DFT results

bare wurtzite ZnO(10-10), surface Zn atom (bonded to 3 O, and to F of the adsorbate; level with the adsorbate-free surface's top heavy atom; Zn-O 1.89 to 2.02 Å, Zn-adsorbate F 2.07 Å) beside reacted HF (split into F (on Zn) and H (on O)), coverage 0.75 per nm² / HSE06 ΔSCF on r²SCAN+rVV10 geometries (remark: its lab check passed, but had no case like this; other products may be lower) / Zn 2p3/2 CLS relative to the substrate component 0.32 eV